Relaxed structures from a DFT study of the reaction SiH2Cl2(g) + H* → SiH2Cl* + HCl(g) (exchange with a surface group; the molecule's Cl atom bonds to the surface group's H atom, and the rest of the molecule stays on the surface) at a surface In atom on H-covered InN(0001)

They can include metastable forms and reference structures, such as a clean host or a free molecule. Learned potentials proposed many of the starting structures, and made any amorphous part.

A slab (B3ClF9H19In48N48Si), relaxed in r2SCAN+rVV10 with the first 45 atoms held:
129
Lattice="12.2549 0 0 -6.1275 10.6131 0 0 0 27.5" pbc="T T F"
F 3.507 1.156 6
F 9.5 2.459 6
F -0.753 3.46 6
F -2.62 4.693 6
F 3.373 5.997 6
F 5.375 6.998 6
F 3.507 8.231 6
F -2.754 9.535 6
F -0.753 10.536 6
B 4.085 0 6.457
B -2.042 3.538 6.457
B 4.085 7.075 6.457
H 10.213 0 6.987
H 1.021 1.769 6.987
H 7.149 1.769 6.987
H 4.085 3.538 6.987
H 1.021 5.307 6.987
H 7.149 5.307 6.987
H -2.043 7.075 6.987
H -5.106 8.844 6.987
H 1.021 8.844 6.987
N 4.085 0 7.997
N 10.213 0 7.997
N 1.021 1.769 7.997
N 7.149 1.769 7.997
N -2.042 3.538 7.997
N 4.085 3.538 7.997
N 1.021 5.307 7.997
N 7.149 5.307 7.997
N -2.043 7.075 7.997
N 4.085 7.075 7.997
N -5.106 8.844 7.997
N 1.021 8.844 7.997
In 2.042 0 8.685
In 8.17 0 8.685
In -1.021 1.769 8.685
In 5.106 1.769 8.685
In 2.042 3.538 8.685
In 8.17 3.538 8.685
In -1.021 5.307 8.685
In 5.106 5.307 8.685
In -4.085 7.075 8.685
In 2.042 7.075 8.685
In -1.021 8.844 8.685
In 5.106 8.844 8.685
N -1.02 1.766 10.848
N 5.109 1.772 10.844
N 2.042 3.537 10.827
N 8.167 3.541 10.848
N -1.021 5.313 10.848
N 5.108 5.305 10.847
N -4.084 7.076 10.829
N 2.04 7.077 10.849
N -1.019 8.837 10.842
N 5.11 8.845 10.849
N -4.092 10.611 10.842
N 2.042 10.61 10.825
In 1.024 1.767 11.547
In 7.152 1.766 11.541
In 4.083 3.538 11.545
In 1.022 5.305 11.544
In 7.148 5.312 11.55
In -2.044 10.609 11.542
In 4.082 10.611 11.543
In -2.041 3.54 11.554
In -2.045 7.079 11.556
In 4.085 7.075 11.56
In -5.103 8.843 11.553
In 1.017 8.846 11.552
N 1.03 1.772 13.693
N 7.161 1.757 13.685
N -2.039 3.543 13.741
N 4.075 3.533 13.691
N 1.027 5.298 13.692
N 7.148 5.32 13.7
N -2.053 7.084 13.706
N -5.094 8.838 13.699
N 1.014 8.856 13.699
N -2.046 10.606 13.71
N 4.073 10.609 13.69
N 4.086 7.073 13.751
In 2.029 0 14.412
In -1.004 1.738 14.382
In 5.12 1.774 14.373
In 2.041 3.535 14.438
In 8.136 3.538 14.383
In -1.003 5.343 14.396
In 5.117 5.269 14.4
In 2.003 7.081 14.39
In -1.018 8.835 14.425
In 5.13 8.875 14.392
In 2.043 10.611 14.447
In -4.085 7.077 14.461
N 5.143 1.787 16.515
N 2.016 0.004 16.568
N 11.245 1.733 16.55
N 2.041 3.537 16.564
N 8.138 3.549 16.553
N -0.994 5.345 16.571
N 5.11 5.265 16.59
N 1.999 7.08 16.56
N 8.167 7.073 16.587
N -1.015 8.831 16.587
N 5.129 8.876 16.563
N 2.047 10.609 16.571
In -2.038 3.541 16.881
In 4.078 7.084 16.886
In 4.088 0.022 17.049
In 4.069 3.503 17.35
In 10.189 -0.001 17.4
In 1.023 1.78 17.383
In 7.163 1.752 17.367
In 1.04 5.289 17.397
In 7.165 5.325 17.406
In -2.061 7.085 17.41
In -5.089 8.836 17.406
In 1.024 8.869 17.406
H 10.243 0.007 19.13
H 0.965 1.815 19.115
H 7.147 1.834 19.099
H 7.078 5.25 19.138
H 1.093 5.302 19.132
H -2.027 7.058 19.142
H 1.04 8.822 19.137
H 7.134 8.859 19.137
Cl 4.07 0.56 19.694
Si 4.073 2.728 19.85
H 2.867 2.964 20.677
H 5.277 2.966 20.679

A slab (B3Cl2F9H20In48N48Si), relaxed in r2SCAN+rVV10 with the first 45 atoms held:
131
Lattice="12.2549 0 0 -6.1275 10.6131 0 0 0 30" pbc="T T F"
F 3.507 1.156 6
F 9.5 2.459 6
F -0.753 3.46 6
F -2.62 4.693 6
F 3.373 5.997 6
F 5.375 6.998 6
F 3.507 8.231 6
F -2.754 9.535 6
F -0.753 10.536 6
B 4.085 0 6.457
B -2.042 3.538 6.457
B 4.085 7.075 6.457
H 10.213 0 6.987
H 1.021 1.769 6.987
H 7.149 1.769 6.987
H 4.085 3.538 6.987
H 1.021 5.307 6.987
H 7.149 5.307 6.987
H -2.043 7.075 6.987
H -5.106 8.844 6.987
H 1.021 8.844 6.987
N 4.085 0 7.997
N 10.213 0 7.997
N 1.021 1.769 7.997
N 7.149 1.769 7.997
N -2.042 3.538 7.997
N 4.085 3.538 7.997
N 1.021 5.307 7.997
N 7.149 5.307 7.997
N -2.043 7.075 7.997
N 4.085 7.075 7.997
N -5.106 8.844 7.997
N 1.021 8.844 7.997
In 2.042 0 8.685
In 8.17 0 8.685
In -1.021 1.769 8.685
In 5.106 1.769 8.685
In 2.042 3.538 8.685
In 8.17 3.538 8.685
In -1.021 5.307 8.685
In 5.106 5.307 8.685
In -4.085 7.075 8.685
In 2.042 7.075 8.685
In -1.021 8.844 8.685
In 5.106 8.844 8.685
N 2.037 -0.001 10.844
N 8.169 -0.001 10.827
N -1.018 1.767 10.847
N 5.107 1.773 10.845
N 2.042 3.537 10.826
N 8.166 3.537 10.847
N -1.021 5.31 10.847
N 5.108 5.304 10.847
N -4.085 7.077 10.827
N 2.039 7.075 10.847
N -1.02 8.84 10.844
N 5.109 8.847 10.847
In 10.21 0 11.544
In 1.024 1.769 11.55
In 7.148 1.766 11.547
In 4.082 3.538 11.547
In 1.022 5.304 11.546
In 7.15 5.31 11.546
In -2.045 7.077 11.549
In 1.02 8.846 11.547
In -2.044 10.612 11.549
In -2.042 3.538 11.555
In 4.085 7.076 11.556
In -5.103 8.844 11.551
N 10.201 0 13.69
N 1.031 1.774 13.696
N 7.15 1.758 13.694
N -2.042 3.538 13.742
N 4.072 3.536 13.693
N 1.027 5.296 13.692
N 7.155 5.317 13.694
N -2.054 7.08 13.696
N 4.085 7.077 13.742
N -5.096 8.838 13.698
N 1.02 8.854 13.694
N -2.045 10.611 13.724
In 2.022 0 14.411
In -1.002 1.738 14.389
In 5.112 1.787 14.393
In 8.135 3.536 14.389
In -1.005 5.34 14.39
In 5.123 5.275 14.39
In 2.006 7.077 14.39
In -1.013 8.826 14.405
In 5.126 8.876 14.391
In 2.041 10.611 14.444
In 2.042 3.536 14.452
In -4.085 7.076 14.455
N 2.015 0.001 16.573
N 11.251 1.732 16.558
N 5.118 1.802 16.552
N 2.041 3.537 16.576
N 8.133 3.538 16.564
N -1 5.34 16.561
N 5.127 5.276 16.561
N -4.085 7.075 16.579
N 2.004 7.074 16.561
N -1.007 8.816 16.565
N 5.124 8.881 16.563
N 2.041 10.609 16.567
In -2.038 3.537 16.884
In 4.085 7.078 16.885
In 4.093 0.005 16.996
In 10.186 0.001 17.398
In 7.151 1.749 17.362
In 1.032 1.784 17.402
In 4.063 3.536 17.39
In 1.033 5.286 17.402
In 7.16 5.329 17.402
In -2.061 7.078 17.402
In -5.094 8.831 17.401
In 1.025 8.861 17.392
H 10.2 0.013 19.131
H 7.083 1.746 19.103
H 0.971 1.777 19.132
H 4.116 3.543 19.124
H 1.017 5.334 19.133
H 7.131 5.26 19.134
H -2.02 7.045 19.133
H 1.021 8.837 19.126
H 7.122 8.854 19.133
Cl -2.194 10.573 19.774
H 6.594 0.016 20.926
H 5.376 2.204 20.909
Si 5.343 0.754 21.126
Cl 4.583 0.345 22.966

A slab (B3Cl2F9H20In48N48Si), relaxed in r2SCAN+rVV10 with the first 45 atoms held:
131
Lattice="12.2549 0 0 -6.1275 10.6131 0 0 0 30" pbc="T T F"
F 3.507 1.156 6
F 9.5 2.459 6
F -0.753 3.46 6
F -2.62 4.693 6
F 3.373 5.997 6
F 5.375 6.998 6
F 3.507 8.231 6
F -2.754 9.535 6
F -0.753 10.536 6
B 4.085 0 6.457
B -2.042 3.538 6.457
B 4.085 7.075 6.457
H 10.213 0 6.987
H 1.021 1.769 6.987
H 7.149 1.769 6.987
H 4.085 3.538 6.987
H 1.021 5.307 6.987
H 7.149 5.307 6.987
H -2.043 7.075 6.987
H -5.106 8.844 6.987
H 1.021 8.844 6.987
N 4.085 0 7.997
N 10.213 0 7.997
N 1.021 1.769 7.997
N 7.149 1.769 7.997
N -2.042 3.538 7.997
N 4.085 3.538 7.997
N 1.021 5.307 7.997
N 7.149 5.307 7.997
N -2.043 7.075 7.997
N 4.085 7.075 7.997
N -5.106 8.844 7.997
N 1.021 8.844 7.997
In 2.042 0 8.685
In 8.17 0 8.685
In -1.021 1.769 8.685
In 5.106 1.769 8.685
In 2.042 3.538 8.685
In 8.17 3.538 8.685
In -1.021 5.307 8.685
In 5.106 5.307 8.685
In -4.085 7.075 8.685
In 2.042 7.075 8.685
In -1.021 8.844 8.685
In 5.106 8.844 8.685
N 2.037 0 10.844
N 8.169 0 10.826
N -1.017 1.767 10.847
N 5.107 1.773 10.844
N 2.043 3.536 10.827
N 8.167 3.537 10.847
N -1.02 5.309 10.847
N 5.107 5.303 10.847
N -4.085 7.077 10.826
N 2.039 7.075 10.847
N -1.02 8.841 10.844
N 5.109 8.847 10.847
In 4.084 0.001 11.55
In 10.21 0.001 11.544
In 7.147 1.767 11.547
In 1.023 5.303 11.547
In 7.15 5.31 11.546
In -2.045 7.076 11.547
In 1.021 8.846 11.547
In 1.025 1.769 11.552
In -2.042 3.537 11.556
In 4.082 3.536 11.55
In 4.085 7.075 11.556
In -5.103 8.844 11.55
N 4.083 0.002 13.724
N 10.202 0.001 13.69
N 1.032 1.776 13.7
N 7.148 1.76 13.693
N -2.042 3.537 13.742
N 4.073 3.534 13.696
N 1.028 5.296 13.694
N 7.155 5.318 13.693
N -2.055 7.077 13.693
N 4.086 7.075 13.742
N -5.096 8.839 13.697
N 1.023 8.856 13.694
In 2.023 0 14.413
In 8.17 0.003 14.443
In -1.001 1.738 14.392
In 5.115 1.787 14.406
In 8.134 3.537 14.391
In -1.005 5.338 14.39
In 5.123 5.274 14.391
In 2.008 7.077 14.388
In -1.015 8.827 14.395
In 5.126 8.876 14.389
In 2.043 3.537 14.457
In -4.086 7.077 14.452
N 8.172 0.004 16.566
N 11.253 1.732 16.563
N 5.121 1.797 16.565
N 2.042 3.54 16.582
N 8.131 3.538 16.562
N -1 5.337 16.561
N 5.127 5.273 16.562
N 2.007 7.076 16.563
N 8.168 7.075 16.575
N -1.009 8.811 16.553
N 5.125 8.88 16.558
N -4.111 10.612 16.575
In -2.042 3.535 16.885
In 4.09 7.076 16.884
In -2.033 10.608 16.999
In 1.035 1.783 17.403
In 7.154 1.752 17.392
In 4.067 3.534 17.404
In 1.033 5.287 17.403
In 7.16 5.327 17.403
In -2.064 7.076 17.389
In -5.094 8.829 17.403
In 1.025 8.866 17.361
In 4.061 10.612 17.399
H 0.999 1.761 19.135
H 7.148 1.769 19.127
H 4.112 3.554 19.136
H 7.142 5.279 19.134
H 0.997 5.381 19.134
H -2.017 7.068 19.124
H 7.1 8.836 19.134
H 0.954 8.88 19.102
H 4.084 10.602 19.132
Cl 3.96 0.062 19.778
H -0.745 8.391 20.866
H 0.464 10.582 20.986
Si -0.788 9.831 21.131
Cl -1.591 10.165 22.968

A slab (B3Cl2F9H20In48N48Si), relaxed in r2SCAN+rVV10 with the first 45 atoms held:
131
Lattice="12.2549 0 0 -6.1275 10.6131 0 0 0 30" pbc="T T F"
F 3.507 1.156 6
F 9.5 2.459 6
F -0.753 3.46 6
F -2.62 4.693 6
F 3.373 5.997 6
F 5.375 6.998 6
F 3.507 8.231 6
F -2.754 9.535 6
F -0.753 10.536 6
B 4.085 0 6.457
B -2.042 3.538 6.457
B 4.085 7.075 6.457
H 10.213 0 6.987
H 1.021 1.769 6.987
H 7.149 1.769 6.987
H 4.085 3.538 6.987
H 1.021 5.307 6.987
H 7.149 5.307 6.987
H -2.043 7.075 6.987
H -5.106 8.844 6.987
H 1.021 8.844 6.987
N 4.085 0 7.997
N 10.213 0 7.997
N 1.021 1.769 7.997
N 7.149 1.769 7.997
N -2.042 3.538 7.997
N 4.085 3.538 7.997
N 1.021 5.307 7.997
N 7.149 5.307 7.997
N -2.043 7.075 7.997
N 4.085 7.075 7.997
N -5.106 8.844 7.997
N 1.021 8.844 7.997
In 2.042 0 8.685
In 8.17 0 8.685
In -1.021 1.769 8.685
In 5.106 1.769 8.685
In 2.042 3.538 8.685
In 8.17 3.538 8.685
In -1.021 5.307 8.685
In 5.106 5.307 8.685
In -4.085 7.075 8.685
In 2.042 7.075 8.685
In -1.021 8.844 8.685
In 5.106 8.844 8.685
N 2.038 0 10.844
N -1.018 1.766 10.847
N 5.108 1.773 10.845
N 2.043 3.537 10.827
N 8.167 3.538 10.847
N -1.02 5.311 10.847
N 5.107 5.304 10.847
N -4.084 7.076 10.826
N 2.039 7.076 10.847
N -1.019 8.84 10.844
N 5.108 8.846 10.848
N 2.042 10.612 10.826
In 4.085 -0.001 11.548
In 10.209 0 11.545
In 1.024 1.77 11.549
In 7.149 1.766 11.546
In 4.082 3.537 11.549
In 1.023 5.304 11.547
In 7.149 5.31 11.546
In -2.045 7.077 11.549
In -5.104 8.843 11.548
In 1.021 8.846 11.549
In -2.042 3.538 11.555
In 4.084 7.075 11.558
N 4.085 -0.001 13.724
N 10.2 0.001 13.691
N 1.03 1.776 13.696
N 7.154 1.758 13.692
N -2.04 3.538 13.74
N 4.074 3.534 13.695
N 1.029 5.297 13.695
N 7.152 5.319 13.693
N -2.053 7.08 13.696
N 4.083 7.073 13.744
N -5.098 8.836 13.694
N 1.021 8.855 13.696
In -1.002 1.739 14.391
In 5.119 1.787 14.394
In 8.136 3.538 14.385
In -1.004 5.339 14.391
In 5.122 5.273 14.396
In 2.005 7.078 14.396
In -1.012 8.826 14.405
In 5.124 8.874 14.388
In -4.106 10.611 14.399
In 8.169 -0.001 14.45
In 2.043 3.537 14.453
In -4.085 7.076 14.453
N -1.002 1.736 16.563
N 5.129 1.795 16.554
N 2.043 3.537 16.577
N 8.134 3.545 16.552
N -0.999 5.341 16.562
N 5.121 5.271 16.571
N 2 7.078 16.569
N 8.168 7.075 16.576
N -1.009 8.818 16.569
N 5.121 8.878 16.556
N -4.116 10.61 16.561
N 2.044 10.611 16.572
In -2.042 3.54 16.884
In 4.082 7.077 16.889
In 4.086 0.005 16.977
In 1.034 1.782 17.389
In 7.162 1.754 17.386
In 4.067 3.526 17.393
In 1.033 5.287 17.404
In 7.162 5.326 17.404
In -2.065 7.077 17.401
In 7.157 8.827 17.393
In 1.025 8.869 17.404
In 4.06 10.611 17.402
H 10.238 0.001 19.132
H 1.04 1.718 19.124
H 7.175 1.822 19.113
H 4.108 3.446 19.129
H 1.022 5.315 19.136
H 7.134 5.283 19.134
H -2.019 7.062 19.131
H 0.982 8.854 19.137
H 7.098 8.87 19.12
H 4.076 0.272 19.224
Si 3.856 0.454 20.71
H 2.92 1.56 20.939
Cl -3.023 9.318 21.395
Cl 5.658 0.842 21.538

A slab (B3ClF9H19In48N48Si), relaxed in r2SCAN+rVV10 with the first 45 atoms held:
129
Lattice="12.2549 0 0 -6.1275 10.6131 0 0 0 30" pbc="T T F"
F 3.507 1.156 6
F 9.5 2.459 6
F -0.753 3.46 6
F -2.62 4.693 6
F 3.373 5.997 6
F 5.375 6.998 6
F 3.507 8.231 6
F -2.754 9.535 6
F -0.753 10.536 6
B 4.085 0 6.457
B -2.042 3.538 6.457
B 4.085 7.075 6.457
H 10.213 0 6.987
H 1.021 1.769 6.987
H 7.149 1.769 6.987
H 4.085 3.538 6.987
H 1.021 5.307 6.987
H 7.149 5.307 6.987
H -2.043 7.075 6.987
H -5.106 8.844 6.987
H 1.021 8.844 6.987
N 4.085 0 7.997
N 10.213 0 7.997
N 1.021 1.769 7.997
N 7.149 1.769 7.997
N -2.042 3.538 7.997
N 4.085 3.538 7.997
N 1.021 5.307 7.997
N 7.149 5.307 7.997
N -2.043 7.075 7.997
N 4.085 7.075 7.997
N -5.106 8.844 7.997
N 1.021 8.844 7.997
In 2.042 0 8.685
In 8.17 0 8.685
In -1.021 1.769 8.685
In 5.106 1.769 8.685
In 2.042 3.538 8.685
In 8.17 3.538 8.685
In -1.021 5.307 8.685
In 5.106 5.307 8.685
In -4.085 7.075 8.685
In 2.042 7.075 8.685
In -1.021 8.844 8.685
In 5.106 8.844 8.685
N 2.037 0 10.845
N 8.171 -0.001 10.826
N -1.019 1.766 10.847
N 5.108 1.772 10.846
N 2.042 3.538 10.826
N 8.167 3.539 10.846
N -1.02 5.31 10.847
N 5.108 5.305 10.846
N -4.086 7.075 10.827
N 2.04 7.075 10.847
N -1.019 8.84 10.844
N 5.107 8.847 10.847
In 10.211 0 11.548
In 1.023 1.772 11.549
In 7.152 1.767 11.543
In 4.081 3.54 11.546
In 1.023 5.304 11.548
In -2.045 7.076 11.547
In -5.105 8.842 11.548
In 1.023 8.846 11.547
In -2.044 10.611 11.549
In -2.042 3.537 11.555
In 7.149 5.309 11.55
In 4.086 7.075 11.559
N 10.203 0 13.694
N 1.03 1.781 13.697
N 7.158 1.759 13.689
N -2.042 3.537 13.74
N 4.072 3.539 13.692
N 1.028 5.296 13.695
N 7.151 5.317 13.698
N -2.055 7.077 13.694
N 4.086 7.074 13.745
N -5.1 8.835 13.695
N 1.025 8.856 13.694
N -2.045 10.608 13.729
In 2.012 0 14.395
In -1.002 1.74 14.395
In 5.121 1.791 14.376
In 8.137 3.537 14.393
In -1.005 5.337 14.391
In 5.121 5.274 14.403
In 2.008 7.077 14.394
In -1.006 8.817 14.397
In 5.124 8.874 14.396
In 8.171 0 14.453
In 2.045 3.54 14.461
In -4.086 7.076 14.456
N 5.126 1.797 16.534
N 2.006 0.001 16.564
N 8.174 0.001 16.576
N -0.998 1.738 16.565
N 2.047 3.547 16.587
N 8.134 3.538 16.565
N -1.006 5.343 16.558
N 5.119 5.271 16.581
N 2.002 7.082 16.562
N 8.168 7.076 16.578
N -1.004 8.813 16.567
N 5.127 8.879 16.566
In 4.086 0.005 16.906
In -2.039 3.54 16.892
In 4.081 7.081 16.895
In 10.192 0.003 17.407
In 7.153 1.747 17.382
In 1.037 1.79 17.407
In 4.068 3.53 17.418
In 1.028 5.296 17.405
In 7.164 5.327 17.406
In -2.066 7.077 17.407
In -5.093 8.827 17.409
In 1.03 8.868 17.408
H 10.23 0.011 19.137
H 1.032 1.749 19.136
H 7.049 1.796 19.114
H 7.137 5.281 19.137
H 0.98 5.356 19.13
H -2.028 7.071 19.136
H 1.013 8.834 19.137
H -5.116 8.865 19.138
Si 4.263 2.985 19.956
H 4.154 1.496 20.054
H 5.548 3.394 20.564
Cl 2.764 3.794 21.12
